Ru (space group P63/mmc), adsorbed atomic Br on the (0001) surface, unreconstructed, with the B step (close-packed, with a triangular microfacet), on the vicinal (01-19) surface with terraces 10.5 Å wide on average, between A and B steps in turn, one Br per 8.1 Å of step, with Br at the step, bonded to 2 Ru of the step's edge, 1 Ru of the step's foot and 2 Ru of the terrace by GGA-PBEsol (remark: not checked against measurements; on a coarse k-mesh; may be a saddle) => relative energy (lowest-energy step site set to zero) 0.62 eV
cubic iridium (space group Fm$\bar{3}$m), atomic C_ads on the (111) face, unreconstructed, with the B step (close-packed, with a triangular microfacet), on the vicinal (332) surface with terraces 12.5 Å wide, one C per 8.1 Å of step, with C at the step, in an hcp hollow, bonded to 1 Ir of the step's edge and 2 Ir of the terrace by GGA-PBEsol (remark: not checked against measurements; on a coarse k-mesh; may be a saddle) => relative energy (lowest-energy step site set to zero) 0.33 eV